Computed values

Task: estimate the r2SCAN+rVV10 result for the reaction Y-O + NH3 → Y-NH2 + H-O of one molecule with one Y-O bond in Y₂O₃ (amorphous) (after reaction at one 2.19 Å bond chosen for a low-lying TS, a site with 6 O neighbors on the attacked Y and 3 Y on the leaving O, at 113° and 124° to the bond) (remark: a learned potential made the glass; other bonds change too; the attacked bond doesn't fully break).
Answer: d(Y–O) between the attacked and leaving atoms 2.37 Å, Y–N distance (attacked atom to the molecule's N) 2.48 Å, N(molecule)–H(transferred) distance 2.74 Å and distance of the transferred hydrogen atom from the leaving oxygen atom 0.98 Å